InAlO₃ (P6₃/mmc), Li interstitial by a hydrogen-like model (on r²SCAN's band mass) (remark: a hydrogen-like estimate) → donor level below the CBM 0.04 eV, trap depth of the deepest defect level, relative to the nearest band edge 0.04 eV
AgSbSeO₂F₆ (P2₁/c) by DFT (r2SCAN) → net magnetic moment μ 0.00 μ_B/atom
YRhO3 (Pnma) by DFT (r2SCAN) → K0 206 GPa
spinel zinc indate (Fd3̄m), (100) slab by the study of adsorption in HSE06 (starting from r²SCAN's structures) → E_ads of OH (HSE06) 1.71 eV
Hf₂NiSi₂ (C2/m) by DFT (r2SCAN) → ρ 10.14 g/cm³, decomposition energy (negative if stable) -2 meV atom⁻¹, cohesive energy of the solid 6.24 eV/atom, electronic density of states at the Fermi level N(EF) 0.56 per eV per atom
barium thiosilicate (P2₁/m), (011) slab by r²SCAN+rVV10 → γ_surf 0.45 J m-2
Ni₈GaAs₂ (Immm), (011) slab, ISPIN = 1 by r²SCAN+rVV10 → vacuum work function 4.70 eV
Ca2PbO4 (Pbam) by r²SCAN+rVV10, averaged at 300 K → avg. mh* 2.20 m0